DFT results

tetragonal Ba3FeSbO7 (I4mm, no. 107) / r²SCAN+U / bulk elastic modulus 102 GPa
monoclinic Mg2Ag2Au (C2/m, no. 12) / DFT (r2SCAN) / bulk elastic modulus 85 GPa
orthorhombic Ca4Pt (Cmce, no. 64) / r²SCAN+rVV10 / bulk elastic modulus 23 GPa
tetragonal PdGaRhO6 (P42nm, no. 102) / DFT (r2SCAN) / bulk elastic modulus 230 GPa
PrFeSi (P4/nmm) / DFT (r2SCAN) / bulk elastic modulus 74 GPa
monoclinic PdAu4Zn (C2/m, no. 12) / DFT (r2SCAN) / bulk elastic modulus 155 GPa
monoclinic CaY2PtO6 (P21/c, no. 14) / DFT (r2SCAN) / bulk elastic modulus 151 GPa
tetragonal CaScMg6 (P4/mmm, no. 123) / DFT (r2SCAN) / bulk elastic modulus 37 GPa
trigonal MgHgS2 (P3m1, no. 156) / DFT (r2SCAN) / bulk elastic modulus 59 GPa
Na2N2O3·H2O (Pbcm) / DFT (r2SCAN) / bulk elastic modulus 41 GPa
ZnGeO3 (C2/c) / DFT (r2SCAN) / bulk elastic modulus 103 GPa
orthorhombic La3Zn4Si4 (Immm, no. 71) / DFT (r2SCAN) / bulk elastic modulus 86 GPa
tetragonal YScMgRu (P4mm, no. 99) / DFT (r2SCAN) / bulk elastic modulus 66 GPa
triclinic SrPt2O4 (P-1, no. 2) / DFT (r2SCAN) / bulk elastic modulus 127 GPa
monoclinic Ta2PtSe7 (C2/m, no. 12) / r²SCAN+rVV10 / bulk elastic modulus 40 GPa
tetragonal Ca7Sb3O2 (I4/mmm, no. 139) / DFT (r2SCAN) / bulk elastic modulus 54 GPa
orthorhombic ZrAgAu2 (Pmmn, no. 59) / DFT (r2SCAN) / bulk elastic modulus 146 GPa
orthorhombic MgZrNi (Cmcm, no. 63) / DFT (r2SCAN) / bulk elastic modulus 77 GPa
rhombohedral Y8GeTe4S3 (R-3m, no. 166) / r²SCAN+rVV10 / bulk elastic modulus 77 GPa
La2PtGa3 (Pmm2) / DFT (r2SCAN) / bulk elastic modulus 78 GPa
Mg16GaAl12 (Cm) / DFT (r2SCAN) / bulk elastic modulus 55 GPa
tetragonal La2Co3CuGe4 (P-4m2, no. 115) / DFT (r2SCAN) / bulk elastic modulus 104 GPa
triclinic C10H20Cl2CuN4O10 (P-1, no. 2) / r²SCAN+rVV10 / bulk elastic modulus 20 GPa
cubic Gd4IrCd (F-43m, no. 216) / DFT (r2SCAN) / bulk elastic modulus 61 GPa